Hf2Pt2CuZn [Ibam, #72] was studied in r²SCAN, where its magnitude of the Cu quadrupole coupling constant equals 11.0 MHz, its highest nuclear quadrupole resonance frequency of copper equals 5.77 MHz, its principal EFG component V_zz at the Zn site equals -6.13 ×10²¹ V/m², its asymmetry parameter of the electric field gradient at Zn equals 0.15, its magnitude of the Zn quadrupole coupling constant equals 18.1 MHz and its highest nuclear quadrupole resonance frequency of zinc equals 5.40 MHz.

Within r²SCAN, LaMgSiH [P4/nmm] is found to have a magnitude of the H quadrupole coupling constant of 0.011 MHz and a highest nuclear quadrupole resonance frequency of hydrogen of 0.008 MHz.

MnGaSe3 [C2/m, #12] was studied in r2SCAN+rVV10, where its magnitude of the Ga quadrupole coupling constant equals 39.7 MHz and its highest nuclear quadrupole resonance frequency of gallium equals 20.6 MHz.

Within r²SCAN, LaMg3Ru [P21/m] is found to have a magnitude of the Ru quadrupole coupling constant of 169 MHz and a highest nuclear quadrupole resonance frequency of ruthenium of 50.3 MHz.

Within r²SCAN, TiTaPd2 [P4/mmm, #123] is found to have a magnitude of the Ta quadrupole coupling constant of 126 MHz, a highest nuclear quadrupole resonance frequency of tantalum of 27.0 MHz, a principal EFG component V_zz at the Pd site of -2.00 ×10²¹ V/m², an asymmetry parameter of the electric field gradient at Pd of 0.00, a magnitude of the Pd quadrupole coupling constant of 31.9 MHz and a highest nuclear quadrupole resonance frequency of palladium of 9.58 MHz.

Within r²SCAN, LaBi2O6 [P-31m, #162] is found to have a magnitude of the Bi quadrupole coupling constant of 131 MHz, a highest nuclear quadrupole resonance frequency of bismuth of 21.8 MHz, a principal EFG component V_zz at the O site of 9.82 ×10²¹ V/m², an asymmetry parameter of the electric field gradient at O of 0.83, a magnitude of the O quadrupole coupling constant of 6.08 MHz and a highest nuclear quadrupole resonance frequency of oxygen of 1.65 MHz.

Within r2SCAN+rVV10, CaLa2ZnN [P4/mmm, #123] is found to have a magnitude of the La quadrupole coupling constant of 152 MHz, a highest nuclear quadrupole resonance frequency of lanthanum of 32.4 MHz, a principal EFG component V_zz at the Zn site of 1.91 ×10²¹ V/m², an asymmetry parameter of the electric field gradient at Zn of 0.00, a magnitude of the Zn quadrupole coupling constant of 5.62 MHz and a highest nuclear quadrupole resonance frequency of zinc of 1.69 MHz.

Within r²SCAN, BaNi2Ge2 [C2/m, #12] is found to have a magnitude of the Ni quadrupole coupling constant of 11.7 MHz, a highest nuclear quadrupole resonance frequency of nickel of 5.94 MHz, a principal EFG component V_zz at the Ge site of 10.0 ×10²¹ V/m², an asymmetry parameter of the electric field gradient at Ge of 0.44, a magnitude of the Ge quadrupole coupling constant of 47.6 MHz and a highest nuclear quadrupole resonance frequency of germanium of 7.81 MHz.

SrGeTe3 [P21/c, #14] was studied in r2SCAN+rVV10, where its magnitude of the Ge quadrupole coupling constant equals 30.5 MHz and its highest nuclear quadrupole resonance frequency of germanium equals 4.96 MHz.

Within r²SCAN, Na4In3GaS8 [R-3m, #166] is found to have a magnitude of the Ga quadrupole coupling constant of 1.88 MHz and a highest nuclear quadrupole resonance frequency of gallium of 0.940 MHz.

BaLa2Ag2Sn2 [R-3m, #166] was studied in r²SCAN, where its magnitude of the La quadrupole coupling constant equals 6.40 MHz, its highest nuclear quadrupole resonance frequency of lanthanum equals 1.37 MHz, its principal EFG component V_zz at the Ag site equals 1.40 ×10²¹ V/m², its asymmetry parameter of the electric field gradient at Ag equals 0.00, its principal EFG component V_zz at the Sn site equals -8.94 ×10²¹ V/m² and its asymmetry parameter of the electric field gradient at Sn equals 0.00.

Ca2MnSbO6 [P21/m, #11] was studied in r2SCAN+U, where its magnitude of the Sb quadrupole coupling constant equals 158 MHz and its highest nuclear quadrupole resonance frequency of antimony equals 43.0 MHz.

Within r²SCAN, Y2ScZrAs4 [P2/m, #10] is found to have a magnitude of the Zr quadrupole coupling constant of 4.57 MHz and a highest nuclear quadrupole resonance frequency of zirconium of 1.34 MHz.

Within r2SCAN+rVV10, BaVP [P4/nmm, #129] is found to have a magnitude of the V quadrupole coupling constant of 0.583 MHz, a highest nuclear quadrupole resonance frequency of vanadium of 0.125 MHz and a principal EFG component V_zz at the P site of 0.01 ×10²¹ V/m².

Within r2SCAN+U, NaCaMgCrSi4O12 [C2, #5] is found to have a magnitude of the Ca quadrupole coupling constant of 4.65 MHz, a highest nuclear quadrupole resonance frequency of calcium of 0.968 MHz, a principal EFG component V_zz at the Mg site of 0.63 ×10²¹ V/m², an asymmetry parameter of the electric field gradient at Mg of 0.20, a magnitude of the Mg quadrupole coupling constant of 3.04 MHz and a highest nuclear quadrupole resonance frequency of magnesium of 0.905 MHz.

ScZr2NiCu2Ga3 [Amm2] was studied in r²SCAN, where its magnitude of the Zr quadrupole coupling constant equals 24.9 MHz, its highest nuclear quadrupole resonance frequency of zirconium equals 7.26 MHz, its principal EFG component V_zz at the Ni site equals -1.93 ×10²¹ V/m², its asymmetry parameter of the electric field gradient at Ni equals 0.45, its magnitude of the Ni quadrupole coupling constant equals 7.57 MHz and its highest nuclear quadrupole resonance frequency of nickel equals 3.91 MHz.

Within r²SCAN, Tl2CdZnF6 [P4/mmm, #123] is found to have a magnitude of the Zn quadrupole coupling constant of 17.9 MHz and a highest nuclear quadrupole resonance frequency of zinc of 5.37 MHz.

La3Al2Ge2 [Immm, #71] was studied in r²SCAN, where its magnitude of the Ge quadrupole coupling constant equals 16.7 MHz and its highest nuclear quadrupole resonance frequency of germanium equals 2.75 MHz.

MgVPd2 [P4/mmm, #123] was studied in r²SCAN, where its magnitude of the V quadrupole coupling constant equals 4.17 MHz, its highest nuclear quadrupole resonance frequency of vanadium equals 0.884 MHz, its principal EFG component V_zz at the Pd site equals 2.76 ×10²¹ V/m², its asymmetry parameter of the electric field gradient at Pd equals 0.61, its magnitude of the Pd quadrupole coupling constant equals 44.1 MHz and its highest nuclear quadrupole resonance frequency of palladium equals 12.4 MHz.

Ca2Mg15In2 [R-3m, #166] was studied in r²SCAN, where its magnitude of the In quadrupole coupling constant equals 32.7 MHz and its highest nuclear quadrupole resonance frequency of indium equals 5.44 MHz.

Within r²SCAN, ScCrIr2Sb2 [Pmn21, #31] is found to have a magnitude of the Cr quadrupole coupling constant of 1.15 MHz and a highest nuclear quadrupole resonance frequency of chromium of 0.631 MHz.

GdMo4C4 [I4/m, #87] was studied in r²SCAN, where its magnitude of the Mo quadrupole coupling constant equals 3.50 MHz, its highest nuclear quadrupole resonance frequency of molybdenum equals 0.982 MHz, its principal EFG component V_zz at the C site equals -1.10 ×10²¹ V/m² and its asymmetry parameter of the electric field gradient at C equals 0.73.

Within r²SCAN, Mg2Pd8Al [C2/m, #12] is found to have a magnitude of the Al quadrupole coupling constant of 3.35 MHz and a highest nuclear quadrupole resonance frequency of aluminum of 0.896 MHz.

Sc2MnCo3 [P63/mmc, #194] was studied in r²SCAN, where its magnitude of the Mn quadrupole coupling constant equals 44.7 MHz, its highest nuclear quadrupole resonance frequency of manganese equals 13.4 MHz, its principal EFG component V_zz at the Co site equals 2.60 ×10²¹ V/m², its asymmetry parameter of the electric field gradient at Co equals 0.55, its magnitude of the Co quadrupole coupling constant equals 26.4 MHz and its highest nuclear quadrupole resonance frequency of cobalt equals 5.49 MHz.